compound & symmetry & case & method & remark & result \\
\hline
scheelite-type calcium molybdate & I41/a & substitutional Sc on the Ca site, 1-in-8 replacement & optB86b-vdW & - & net spin moment of the cell 1 μB; largest spin moment on one atom 0.293 μB \\
pyrite-type SiN2 & - & substitutional Rh on the Si site, 1-in-16 replacement & PBEsol+SOC & - & net spin moment of the cell 0.988 μB; largest spin moment on one atom 0.422 μB; largest orbital moment on one atom, in size 0.003 μB \\
trigonal In2Ga4N5As & P3 & neutral Ga vacancy (4-fold site), simulation box of 36 atoms & DFT (PBEsol) & doubtful: the moment doesn't fit the electron count, so bands are partly filled on this k-mesh & net spin moment of the cell 2.884 μB; largest spin moment on one atom 0.451 μB \\
RaCd2As2 & P-3m1 & Si substituting for As, 16.7% Si & r2SCAN meta-GGA & doubtful & net spin moment of the cell 0.152 μB; largest spin moment on one atom 0.025 μB \\